Simulation summary

formula	space group	method	remark	migration barrier for interstitial H in all three directions [eV]
AlVO4 (aluminium orthovanadate)	P-1	r²SCAN+U (on a learned potential's structures, which DFT didn't relax again where its forces were small, with any size correction from that potential's own relaxations)	here with no correction for the supercell's size	0.714
calcium ferrite-type CaAl2O4	Pnma	r²SCAN (on a learned potential's structures, which DFT didn't relax again where its forces were small, with any size correction from that potential's own relaxations)	-	1.254